Calculated properties

[r2SCAN+U+rVV10] trigonal Fe₂AgKI₈ [P3̄]: energy of formation = -0.49 eV/atom
[r2SCAN] triclinic BiCs₃O₄ [P1̄]: energy of formation = -1.39 eV/atom
[r2SCAN+rVV10] BaPtSb2 [P2/m]: energy of formation = -0.90 eV/atom
[r2SCAN] orthorhombic GaZn₃Y₃ [Imm2]: energy of formation = -0.47 eV/atom